Simulation summary

Y2NS in R-3m; DFT-r2SCAN; bulk modulus 126 GPa
Y2Al2C3 in R-3m; DFT-r2SCAN; bulk modulus 144 GPa
CsSi3As3 in Pmn21; r²SCAN+rVV10; bulk modulus 29 GPa
sodium orthotantalate in C2/c; r²SCAN+rVV10; bulk modulus 84 GPa
Zr4Y2Li2NaN8 in P3m1; DFT-PBEsol; bulk modulus 142 GPa
RuSb2S in P21/c; DFT-r2SCAN; bulk modulus 83 GPa
Cs4Te2Se3S in P1; r²SCAN+rVV10; bulk modulus 16 GPa
Li3Zn5Al3 in P3m1; DFT-r2SCAN; bulk modulus 60 GPa
CuLiO2 in C2/m; r²SCAN+U; bulk modulus 92 GPa
InBi6Ba7O21 in R-3; DFT-r2SCAN; bulk modulus 123 GPa
Ba2HfTiO6 in Fm-3m; DFT-r2SCAN; bulk modulus 176 GPa
Sn3In3AuPt2 in P3m1; r²SCAN+rVV10; bulk modulus 98 GPa
WMn2ZnN4 in Pmn21; DFT-r2SCAN; bulk modulus 139 GPa
MgF2 in Pnma; r²SCAN+U; bulk modulus 39 GPa [observed: bulk modulus 163 GPa (PbCl2 type)]
CsLiS in P4/nmm; DFT-r2SCAN; bulk modulus 23 GPa
HgSc2Se4 in Fd-3m; DFT-r2SCAN; bulk modulus 63 GPa
CdAsP in I212121; DFT-r2SCAN; bulk modulus 48 GPa
SnZnO2 in P42/m; r²SCAN+rVV10; bulk modulus 71 GPa
In3AgSb2Te2 in P-4m2; r²SCAN+rVV10; bulk modulus 45 GPa
Mn4RbO8 in C2/m; DFT-r2SCAN; bulk modulus 156 GPa
PdAu2Be3 in P4mm; DFT-r2SCAN; bulk modulus 154 GPa
ZnS in P42/mnm; DFT-r2SCAN; bulk modulus 71 GPa [observed: ZnS (phase not stated): bulk modulus 76.9 GPa]
Ra2CaWO6 in Fm-3m; r²SCAN+U; bulk modulus 120 GPa
Hg2AgPd5 in I4/mmm; DFT-r2SCAN; bulk modulus 145 GPa
V2SiO4 in Pmma; r²SCAN+U; bulk modulus 193 GPa
Al2Re in P6222; DFT-r2SCAN; bulk modulus 194 GPa
V2O5 in P21/m; r²SCAN+U; bulk modulus 33 GPa [observed: V2O5 (Pmmn): bulk modulus 50 GPa]
Cu4Zr5 in I4/mmm; DFT-r2SCAN; bulk modulus 120 GPa
HgCd7S16 in R-3; r²SCAN+rVV10; bulk modulus 70 GPa
AsP in P63mc; r²SCAN+D4; bulk modulus 29 GPa
Ga2CdGeSb4 in I-4; r²SCAN+rVV10; bulk modulus 52 GPa
Sc2NiS in Cmcm; DFT-r2SCAN; bulk modulus 104 GPa